Computed values

crystal  system  functional  remark  result
Ni at the coincidence interface of Ir(111) with N-terminated TiN(111)  one solute atom per 1.02 nm², matched at 16:13 surface cells, rotated by 13.9°, TiN strained by 0.8% and 0.8%  RPBE  not checked against measurements; an idealized interface, with no sites tried inside the TiN  solute binding energy at the most stable site relative to a substitutional site in bulk Ir, negative if bound -0.60 eV
W at the Ir(111)/α-Al2O3(0001) coincidence interface with Al-terminated α-Al2O3  one solute atom per 0.77 nm², matched at 3:1 surface cells, rotated by 30°, Al2O3 strained by -1.1% and -1.1%  RPBE  not checked against measurements; an idealized interface, with no sites tried inside the Al2O3; the cell's two interfaces act on each other across the thin layer  solute binding energy at the most stable site relative to a substitutional site in bulk Ir, negative if bound -0.36 eV
F solute at the fcc Ir Σ5 (001) twist grain boundary  substituting for Ir 0.4 Å from the boundary plane, one solute atom per 0.74 nm²  r2SCAN meta-GGA  this method missed its lab check  segregation energy ΔE_seg from a bulk Ir substitutional site (negative if bound) -1.64 eV
Co at the coincidence-site interface formed by Ir(111) and wurtzite-type AlN(000-1) with N termination  one solute atom per 0.77 nm², matched at 4:3 surface cells, rotated by 30°, AlN strained by 1% and 1%  DFT (PBEsol)  not checked against measurements; an idealized interface, with no sites tried inside the AlN  solute binding energy at the most stable site relative to a substitutional site in bulk Ir, negative if bound -0.38 eV